DFT results

## V₂RhPt (space group #65), neutral vanadium on the platinum site, 32-atom cell, from the pure elements
optPBE-vdW results
remark: doubtful: it includes the strain energy of another functional's geometry
formation energy E_f: 1.5 eV

## HfPd₅In₄(110) surface (space group #123), 9.4 Å film
r2SCAN+D3(BJ)-ATM+SOC results
vacuum work function: 4.4 eV

## In₂Te₃ (space group #12), isolated sheet, 1 layer
HSE06+D3 results
electron affinity (EA): 3.8 eV

## Ti₂Cr₂C₃ (space group #166)
DFT (PBEsol) results
min. optical phonon freq. at Γ (imag. as negative): 84.28 cm⁻¹

## YSc₃In₂N₆ (space group #156), neutral yttrium on the indium site (site 1 of 2), 48-atom cell, from the pure elements
r2SCAN+D3(BJ) results
formation energy E_f: -3.9 eV

## TaB (space group #11)
MS-PBEl results
electronic density of states near the Fermi level (within about 0.4 eV): 0.212 states/eV per atom

## VW4Si3 (space group I4/mcm), (101) surface, 6.4 Å film
HISS results
calculated electronic band gap: 0.0 eV

## In4P2AsSb (space group Pm)
BEEF-vdW results
calculated electronic gap between occupied and empty levels: 0.079 eV

## orthorhombic CuGeO₃
r2SCAN-L results
remark: not the ground state
max. atomic spin moment m_s: 0.658 Bohr magnetons

## FeRh2Sn (space group I4/mmm), (100) surface, 4.1 Å film
hybrid DFT (HSE06) results
remark: doubtful: it includes the strain energy of another functional's geometry
specific surface energy: 1.8 J m⁻²

## Li₃CuCl₄ (space group #160)
MACE-MPA-0 (machine-learned potential) results
min. optical phonon freq. at Γ (imag. as negative): 37.20 cm⁻¹

## SrBiO₂Cl(010) surface (space group #11), 6.3 Å film
r2SCAN+D4 results
specific surface energy: 0.6 J m⁻²

## CrCdO6I (space group P312)
r2SCAN+rVV10 results
remark: not the ground state; doubtful: it includes the strain energy of another functional's geometry
ΔH_f: -1.3 eV atom⁻¹

## La₂Au₃ZnGa₄ (space group #115), neutral lanthanum vacancy, 30-atom cell, from the pure elements
PET-OMAD-S (machine-learned potential) results
formation energy E_f: 3.6 eV

## CaPdCd (space group Pnma), neutral Ca-on-Cd antisite, 24-atom cell
DFT (r2SCAN) results
electronic density of states near the Fermi level (within about 0.4 eV): 0.412 states/eV per atom

## Ca₂Pt₃PdZn₄ (space group #115)
SCAN+rVV10 results
electronic density of states near the Fermi level (within about 0.4 eV): 0.301 states/eV per atom

## Cd2SnPbAs2Sb2 (space group P1)
DFT (PBEsol) results
ΔH_f: 0.0 eV atom⁻¹

## TlFeBr₄(001) surface (space group #52), 5.1 Å film
hybrid DFT (HSE06) results
remark: not the ground state
calculated electronic band gap: 3.1 eV

## Au₁₂In₃Bi (space group #38), neutral gold vacancy (site 4 of 7), 32-atom cell, from the pure elements
hybrid DFT (HSE06) results
remark: doubtful: it includes the strain energy of another functional's geometry
formation energy E_f: 0.4 eV

## Ta₂Ru₃Rh₃ (space group #6)
MACE-MPA-0 (machine-learned potential) results
compression modulus: 301 GPa

## Ta₃TiMo₂Pt₂ (space group #107)
DFT (r2SCAN) results
electronic density of states near the Fermi level (within about 0.4 eV): 0.716 states/eV per atom

## Ca₂PtPd(110) surface (space group #225), 7.3 Å film
DFT (PBEsol) results
vacuum work function: 3.4 eV

## SrMgAgAl₂(010) surface (space group #44), 9.0 Å film
DFT (PBEsol) results
vacuum work function: 3.3 eV

## MoSSe (space group #58)
HSE06+D3 results
calculated lowest direct bandgap: 1.889 eV